DFT results

rock-salt AgBr (Fm-3m) was studied in GFN1-xTB (tight binding), where its mean electron effective mass equals 0.60 m_e. In experiments on it, the electron mass is 0.29 m_e (polaron). TiRuIrAl (P4mm) (+1% uniaxial strain along [110]) was studied in PET-OMat-S (machine-learned potential), where its volume equals 14 Å³/atom. Within PBE, Pb2HfTiO6 (P4/mmm) is found to have a lattice constant a of 4.082 Å, a lattice constant c of 8.076 Å, a density of 9.091 g/cm³ and a mean distance to the nearest neighbour of 2.161 Å. magnesium metasilicate (R3c, no. 161) (uniaxial [0001] strain of -1.5%) was studied in HSE06@PBE, where its computed smallest direct gap equals 7.190 eV. In the lab, unstrained MgSiO3 (enstatite, Pbca) shows a band gap of 8.8 eV (300 K, normal-incidence specular reflectance). ScInGaN$_{3}$ (P3m1, no. 156) (-2.4% (10$\bar{1}$0) biaxial strain, out-of-plane dimension fixed) was studied in HSE06, where its computed smallest direct gap equals 3.257 eV. ZnIn$_{2}$S$_{2}$Se$_{2}$ (Cmm2, no. 35) was studied in LDA, where its transverse speed of sound in a polycrystal equals 2.123 km/s and its elastic Debye temperature equals 243.9 K. MgSiTa$_{2}$O$_{8}$ (P2, no. 3) was studied in MACE-MPA-0 (machine-learned potential), where its lowest optical phonon at the zone centre (negative if imaginary) equals 113.1 cm⁻¹. Within GW (G0W0 from LDA), rutile GeO2 (P42/mnm) (at 2.5 GPa) is found to have a computed band gap of 3.8 eV. In experiments on GeO2 (rutile, P42/mnm) at ambient pressure, the band gap is 4.68 eV. Sn$_{2}$WSiO$_{8}$ (R3m, no. 160) (at 0.5 GPa) was studied in WC, where its mean electron effective mass equals 0.57 m_e. Within PBE, Na2Pd3Ni3Ge4 (P6/mmm) (+0.5% uniaxial strain along [0001]) is found to have a mean transverse strain of -0.221 %. PdAuAg6 (P4/mmm) (-3% uniaxial strain along [001], other dimensions held) was studied in r2SCAN, where its density of states within about 0.2 eV of the Fermi level equals 0.215 states/eV per atom, its energy relative to the unstrained cell equals 7.009 meV/atom and its uniaxial stress, positive in tension equals -4.673 GPa. Li$_{2}$CdSiSe$_{4}$ (I$\bar{4}$, no. 82) was studied in PBE (remark: without LO-TO splitting), where its highest zone-center phonon frequency equals 394 cm-1. Within vdW-DF-cx, MnCoB$_{8}$ (P2/m, no. 10) ((001) in-plane biaxial strain of +1.5%) is found to have a net magnetic moment of 0.1 μB/atom. Within revPBE, manganese disilicide (Fm$\bar{3}$m, no. 225) is found to have a net magnetic moment of 0.6 μB/atom. ScAl3N4 (Pm) was studied in r2SCAN, where its hole mass (harmonic mean over directions) equals 2.944 m_e. Within SCAN, CdHgZnSe$_{3}$ (P3m1, no. 156) (remark: doubtful: it includes the strain energy of another functional's geometry) is found to have a formation energy of -0.5 eV/atom. t-hafnium oxide was studied in PBEsol, where its energy relative to the P21/c structure equals 35.73 meV/atom. Within PBE, K$_{3}$RbSeS$_{4}$ (R3m, no. 160) is found to have a computed smallest direct gap of 1.382 eV. Within PBE, orthorhombic MnNiGe is found to have a formation energy of -0.2 eV/atom. InAlN2 (Cm) (-3% uniaxial strain along [100]) was studied in HSE06+D3(BJ), where its computed smallest direct gap equals 2.431 eV. Experiment gives Al0.5In0.5N (alloy, wurtzite, P63mc) an optical gap of 2.56 eV (film, sputtered on sapphire, degenerate n-type 10^20-10^21 cm-3, Burstein-Moss shifted). Within PET-OMat-S (machine-learned potential), a sheet of Cu2MnBr6 (+0.75% biaxial strain in its plane) is found to have an energy relative to the unstrained cell of 0.269 meV/atom and a mean in-plane stress, positive in tension of 0.131 N/m. HgZn3S4 (P3m1) was studied in Stillinger-Weber (force field) (remark: without LO-TO splitting), where its highest zone-center phonon frequency equals 460 cm-1. YScAlN3 (Cm) was studied in PBEsol, where its volume equals 11 Å³/atom. Within rSCAN, Sc$_{2}$InGaO$_{6}$ (P$\bar{6}$m2, no. 187) is found to have a mean electron effective mass of 0.43 m_e.